First-principles data

We ran r2SCAN+rVV10//rev-vdW-DF2 on the dissociation of adsorbed SiH into adsorbed H and Si on Mo(110) with 10.7 preadsorbed F atoms per nm² (1.12 nm² cell) (remark: not checked against measurements; the layer rearranges into a higher form than its reference, and a lower one may exist; the layer has a lower arrangement that the search missed) and found that its reaction energy (each species adsorbed separately) is -0.13 eV.